According to r2SCAN+rVV10, a surface Mo atom (bonded to O and 10 Mo, and to N of the adsorbate; 0.9 Å below the adsorbate-free surface's top heavy atom) beside intact adsorbed Hf(NEtMe)4 on Mo(110), with half a layer of O in threefold hollows (2×1) (coverage 0.55 per nm²) (remark: at best metastable, as a reacted form is lower) has a molybdenum–oxygen bond length of 2.07 Å, a minimum Mo–Mo bond length of 2.58 Å, a Mo-Mo bond length (max) of 3.36 Å and an interatomic distance of the Mo-N bond (substrate to adsorbate) of 2.44 Å.